First-principles data

Compound	Space group	System	Theory	Remark	Result
ZrMn6GaSn5	#187	in the ZrMn6GaPb5 lattice	GGA-PBEsol	-	elastic constant C13 26.91 GPa; elastic constant C33 187.4 GPa; elastic constant C44 49.16 GPa; largest single-site spin moment (m_max) 2.433 μ_B; ν_VRH 0.203; polycrystalline longitudinal sound velocity 4.676 km s⁻¹
Rb2CdSiTe4	#121	-	r²SCAN	-	elastic constant C13 8.15 GPa; elastic constant C33 53.12 GPa; elastic constant C44 7.85 GPa; ν_VRH 0.272; polycrystalline longitudinal sound velocity 2.572 km s⁻¹; transverse wave speed c_T in a polycrystalline solid 1.439 km s⁻¹
Cs2PbCl2At2	#139	-	GGA-PBEsol	-	elastic constant C13 4.29 GPa; elastic constant C33 24.43 GPa; elastic constant C44 1.06 GPa; ν_VRH 0.350
Cs5AgAs2	R-3m	-	WC	-	elastic constant C13 6.37 GPa; elastic constant C33 39.15 GPa; elastic constant C44 3.43 GPa; ν_VRH 0.335; polycrystalline longitudinal sound velocity 2.316 km s⁻¹; transverse wave speed c_T in a polycrystalline solid 1.152 km s⁻¹
Sr2PdH4	#139	-	r²SCAN	-	elastic constant C13 22.50 GPa; elastic constant C33 78.01 GPa; elastic constant C44 13.88 GPa; ν_VRH 0.277; polycrystalline longitudinal sound velocity 3.912 km s⁻¹; transverse wave speed c_T in a polycrystalline solid 2.172 km s⁻¹
Fr2PdH4	#139	-	HSE	-	elastic constant C13 7.94 GPa; elastic constant C33 23.14 GPa; elastic constant C44 4.47 GPa; ν_VRH 0.320; polycrystalline longitudinal sound velocity 1.877 km s⁻¹; transverse wave speed c_T in a polycrystalline solid 0.967 km s⁻¹
TiGe2O6	#162	-	r²SCAN	-	elastic constant C13 155.1 GPa; elastic constant C33 345.9 GPa; elastic constant C44 175.1 GPa; ν_VRH 0.252; polycrystalline longitudinal sound velocity 8.918 km s⁻¹; transverse wave speed c_T in a polycrystalline solid 5.138 km s⁻¹
SnSi5C6	P-4m2	-	GFN1-xTB (tight binding)	-	elastic constant C13 135.1 GPa; elastic constant C33 302.8 GPa; elastic constant C44 147.0 GPa; ν_VRH 0.243; calculated Vickers hardness (empirical relation) 18.52 GPa; polycrystalline longitudinal sound velocity 9.555 km s⁻¹
YAl3O6	#148	-	GGA-PBEsol	-	elastic constant C13 67.60 GPa; elastic constant C33 301.2 GPa; elastic constant C44 71.61 GPa; ν_VRH 0.255; polycrystalline longitudinal sound velocity 8.696 km s⁻¹; transverse wave speed c_T in a polycrystalline solid 4.987 km s⁻¹
LiBa2AgP2	P-6m2	-	r²SCAN	-	elastic constant C13 26.65 GPa; elastic constant C33 76.78 GPa; elastic constant C44 31.99 GPa; ν_VRH 0.219; polycrystalline longitudinal sound velocity 4.416 km s⁻¹; transverse wave speed c_T in a polycrystalline solid 2.648 km s⁻¹
CsScTe2	P63/mmc	-	r²SCAN	-	elastic constant C13 19.13 GPa; elastic constant C33 63.46 GPa; elastic constant C44 20.03 GPa; ν_VRH 0.254; polycrystalline longitudinal sound velocity 3.374 km s⁻¹; transverse wave speed c_T in a polycrystalline solid 1.939 km s⁻¹
CdSc2O4	P-42m	-	r²SCAN	-	elastic constant C13 65.58 GPa; elastic constant C33 89.69 GPa; elastic constant C44 28.94 GPa; ν_VRH 0.369
CrFe5Al2	I4/mmm	-	DFT-LDA	-	elastic constant C13 204.1 GPa; elastic constant C33 335.4 GPa; elastic constant C44 173.4 GPa; largest single-site spin moment (m_max) 2.043 μ_B; E_MCA (positive: easy axis, negative: easy plane) -0.009 meV per atom; MAE density (easy axis if positive) -0.131 MJ/m³
LiNbS2	#187	-	GGA-PBEsol	-	elastic constant C13 35.63 GPa; elastic constant C33 170.4 GPa; elastic constant C44 4.78 GPa; ν_VRH 0.354
Ag2CdSiS4	#121	-	r²SCAN	-	elastic constant C13 55.08 GPa; elastic constant C33 80.30 GPa; elastic constant C44 19.41 GPa; ν_VRH 0.380; polycrystalline longitudinal sound velocity 4.377 km s⁻¹; transverse wave speed c_T in a polycrystalline solid 1.928 km s⁻¹
Li2AlGaSe4	#82	-	GGA-PBEsol	-	elastic constant C13 34.62 GPa; elastic constant C33 52.23 GPa; elastic constant C44 26.44 GPa; median energy of optical excitations 5.627 eV; ν_VRH 0.311; polycrystalline longitudinal sound velocity 3.997 km s⁻¹
CaSnC2O6	#148	-	GGA-PBEsol	-	elastic constant C13 61.05 GPa; elastic constant C33 75.24 GPa; elastic constant C44 27.84 GPa; ν_VRH 0.354; polycrystalline longitudinal sound velocity 5.541 km s⁻¹; transverse wave speed c_T in a polycrystalline solid 2.634 km s⁻¹
Fe2GaC	#194	-	r²SCAN	not the ground state	elastic constant C13 127.5 GPa; elastic constant C33 300.3 GPa; elastic constant C44 81.18 GPa; largest single-site spin moment (m_max) 1.603 μ_B; ν_VRH 0.300; polycrystalline longitudinal sound velocity 6.267 km s⁻¹
Fe6BSi2	#189	-	r²SCAN	-	elastic constant C13 147.3 GPa; elastic constant C33 266.7 GPa; elastic constant C44 138.2 GPa; largest single-site spin moment (m_max) 2.495 μ_B; ν_VRH 0.282; polycrystalline longitudinal sound velocity 7.041 km s⁻¹
Sc2OsCu	#123	-	HSE	-	elastic constant C13 74.48 GPa; elastic constant C33 128.9 GPa; elastic constant C44 59.73 GPa; ν_VRH 0.282; polycrystalline longitudinal sound velocity 4.712 km s⁻¹; transverse wave speed c_T in a polycrystalline solid 2.596 km s⁻¹
CsBiS2	#160	-	HSE	-	elastic constant C13 22.92 GPa; elastic constant C33 75.49 GPa; elastic constant C44 18.44 GPa; ν_VRH 0.274; polycrystalline longitudinal sound velocity 3.480 km s⁻¹; transverse wave speed c_T in a polycrystalline solid 1.941 km s⁻¹
Fe2Ga2O5	#164	-	rVV10	-	elastic constant C13 63.76 GPa; elastic constant C33 103.3 GPa; elastic constant C44 41.03 GPa; largest single-site spin moment (m_max) 3.601 μ_B; ν_VRH 0.314
InAlB2N4	P3m1	-	GGA-PBEsol	-	elastic constant C13 111.6 GPa; elastic constant C33 627.0 GPa; elastic constant C44 70.66 GPa; median energy of optical excitations 7.323 eV; ν_VRH 0.333; calculated Vickers hardness (empirical relation) 12.46 GPa
Mn7Co	#166	-	GGA-PBEsol	-	elastic constant C13 108.6 GPa; elastic constant C33 381.1 GPa; elastic constant C44 60.65 GPa; largest single-site spin moment (m_max) 2.178 μ_B; ν_VRH 0.345; polycrystalline longitudinal sound velocity 5.857 km s⁻¹